Simulation summary

CH3SiNO (Pnma), with the lattice vectors of CH3GeNO
functional: DFT (PBEsol)
orientationally averaged effective hole mass (harmonic average): 2.878 m_e

MoAsF6 (R-3)
functional: MGGAC
orientationally averaged effective hole mass (harmonic average): 2.772 m_e
largest atomic spin magnetic moment: 2.612 μ_B

RuN3O3Br (P6_3mc), with the lattice vectors of FeN3O3Br
functional: r2SCAN+D3(BJ)
orientationally averaged effective hole mass (harmonic average): 2.154 m_e

Lu2Ge2O5 (P-3m1)
functional: r2SCAN+rVV10
orientationally averaged effective hole mass (harmonic average): 1.545 m_e
median optical transition energy: 5.303 eV